First-principles data

Calculations on the (10-11) facet of MgCu2Se2 in R-3m (film thickness 10.0 Å) with HSEsol yield an electron affinity of 4.2 eV.